Simulation summary

formula	case	method	remark	distance from Pd to its nearest atom [Å]
Pd_i in a-SiCN:H ([H] = 39 at.%)	total cell charge +1, mean over cells of the lowest-energy site	r²SCAN	this method missed its lab check; the glass is a bond-switching model	1.84